Crystal & Space group & Method & Result \\
\hline
TiInCs$_2$Cl$_6$ & Immm & r2SCAN+U+rVV10 & net moment 0.00 μB per atom \\
ThCaNa$_2$Se$_4$ & P2/m & r2SCAN & r2SCAN gap without the coupling 2.34 eV \\
Ga$_2$InBaGe & Imm2 & r2SCAN & resistivity times mean free path along worst axis 97.2 ×10⁻¹⁶ Ω m² \\
SnCo$_2$Hf$_2$ & Cmmm & r2SCAN & electrons per atom (filled shells, Sn 5p) 3.0; band centre from the Fermi level (filled shells, Sn 5p) -3.16 eV \\